Calculated properties

gas-phase reaction TiI4 + SiH4 → TiHI3 + SiH3I by CCSD(T)//PBE0-D3(BJ) (remark: not checked against measurements) → apparent enthalpy barrier of the single step at 298 K, relative to infinitely separated reactants 110.6 kJ/mol
amorphous HfO₂ surface with an OH density of 6.7 nm⁻², reaction imidazole → N2C3H3* + H* (by N-H scission), in-plane cell area 1.19 nm² by HSE06-D3(BJ)//r2SCAN+rVV10 (remark: not checked against measurements; one patch of a glass that a learned potential made) → energy change of reaction from isolated reactants to adsorbed products -0.97 eV
an interstitial O2 molecule in amorphous In-Zn oxide (In:Zn = 5:1), charge -1, as a superoxide ion, with O bonded to In at 2.18 Å, In at 2.22 Å, and O bonded to no metal by r²SCAN (remark: a learned potential made the glass; in a larger cell the conduction band may take its electrons) → O–O bond length 1.330 Å, ω_max of the defect (harmonic, host fixed) 1137 cm-1, average partial charge of that oxygen from Bader analysis -0.40 e
amorphous In₂O₃, O atom (bonded to 3 In; 3.22 Å from the defect) at interstitial H (charge -1; as a hydroxyl; nearest metals In at 2.7 Å, In at 2.8 Å, In at 2.9 Å, In at 3.0 Å and In at 3.1 Å) by HSE06 on r2SCAN geometries (remark: such values missed their lab check; a learned potential made the glass; it may ionize in a larger cell; metals trap two of the electrons, and in HSE06 such forms are almost never as stable as charge +1) → C_Q(¹⁷O) 4.91 MHz
AlRu in #221, step along [011] on the Al-terminated (100) surface, unreconstructed, one layer high, from the vicinal (6 -1 1) surface with terraces 12.6 Å wide, lowest-energy edge termination in PBEsol at midway chemical potentials, whose least coordinated atom is Al with 6 neighbours, stoichiometric, mean over the Ru atoms with 13 neighbours within 3.09 Å by GGA-PBEsol → atomic shift from the bulk-truncated position perpendicular to the vicinal plane (positive toward the vacuum) 0.05 Å, average bond length change relative to bulk -0.5 %, εd − EF (occupied states only) -2.32 eV
gaseous CF3CF=CHF, name: (Z)-1,2,3,3,3-pentafluoropropene by CCSD(T)//ωB97X-D3(BJ) → ionization energy without geometry relaxation 11.24 eV, adiabatic ionization energy 10.68 eV
gaseous SiCl2, name: silicon dichloride by CCSD(T)//ωB97X-D3(BJ) → ionization energy without geometry relaxation 10.12 eV, adiabatic ionization energy 9.63 eV, adiabatic EA 1.16 eV
C₂H₂ on the Al-precovered (12.8 atoms nm⁻²), Al/Ni-terminated NiAl(110) surface, slab cell with a surface area of 0.94 nm² by optB88-vdW//rev-vdW-DF2 (remark: the same calculation in rev-vdW-DF2 missed its lab check on clean surfaces) → E_ads (negative if bound) -1.92 eV, change in adsorbate binding energy from the clean surface (positive = weakened, negative = strengthened) 0.15 eV